Computed values

formula	space group	functional	result
trigonal NiPtCl6	P-31c	r2SCAN+U+rVV10	Cl NQCC (absolute value) 48.4 MHz; highest nuclear quadrupole resonance frequency of chlorine 25.6 MHz
tetragonal Y2ZrGaN	P4/mmm	r2SCAN	N NQCC (absolute value) 0.761 MHz; highest nuclear quadrupole resonance frequency of nitrogen 0.570 MHz
cubic Ti3NiGa2C	Fd-3m	r2SCAN	Ni NQCC (absolute value) 6.35 MHz; highest nuclear quadrupole resonance frequency of nickel 3.17 MHz; main component Vzz of the EFG tensor at Ga 2.61 ×10²¹ V/m²; quadrupole asymmetry parameter for gallium 0.00; Ga NQCC (absolute value) 10.8 MHz; highest nuclear quadrupole resonance frequency of gallium 5.39 MHz
tetragonal Sr2ScPt4Al3	P-4m2	r2SCAN	Sc NQCC (absolute value) 15.6 MHz; highest nuclear quadrupole resonance frequency of scandium 3.33 MHz